Calculated properties

HSE06 on r²SCAN geometries run on Re-substituted β-Ga2O3 (C2/m, Re on Ga sites, Re/(Re+Ga) = 4.17 at.%, 1.6×10²¹ cm⁻³), periodic array of neutral dopants, site beside 6 O, at the undoped r2SCAN lattice, site symmetry m, no spin-orbit coupling (remark: not checked against measurements; one dopant per cell can't show mixed charge states) finished: number of mobile carriers per dopant in the bands of the host = 0.00
LAK on r²SCAN geometries run on cubic SiC (3C, F-43m) with 3.12% of the carbon atoms replaced by magnesium (1.5×10²¹ cm⁻³), periodic array of neutral dopants, at the undoped r2SCAN lattice, site symmetry 3m, no spin-orbit coupling (remark: not checked against measurements; another form is close in energy, and other methods may prefer it; one dopant per cell can't show mixed charge states) finished: number of mobile carriers per dopant in the bands of the host = 0.00
r2SCAN meta-GGA run on La-doped InGaZnO4 (R3m, 11.1% of Ga sites substituted, 1.4×10²¹ cm⁻³), crystal with Ga and Zn in separate layers, periodic array of neutral dopants, at the undoped r2SCAN lattice, no spin-orbit coupling (remark: not checked against measurements) finished: number of mobile carriers per dopant in the bands of the host = 0.00
r²SCAN on r²SCAN+rVV10 geometries run on 2H-MoTe2 (P63/mmc) with Se on 6.25% of the Te sites (1.6×10²¹ cm⁻³), bulk layered crystal, periodic array of neutral dopants, at the undoped r2SCAN+rVV10 lattice, no spin-orbit coupling (remark: not checked against measurements) finished: number of mobile carriers per dopant in the bands of the host = 0.00
TASK on r²SCAN geometries run on heavily doped InAs (F-43m) with 1.56% substitution of As by P ([P] = 2.8×10²⁰ cm⁻³), periodic array of neutral dopants, at the undoped r2SCAN+rVV10 lattice, no spin-orbit coupling (remark: not checked against measurements) finished: number of mobile carriers per dopant in the bands of the host = 0.00
TASK on r²SCAN geometries run on ZnO:Be (P6_3mc, N_Be = 5.9×10²⁰ cm⁻³, substitutional on 1.39% of the Zn sublattice), periodic array of neutral dopants, at the undoped r2SCAN lattice, no spin-orbit coupling (remark: not checked against measurements) finished: number of mobile carriers per dopant in the bands of the host = 0.00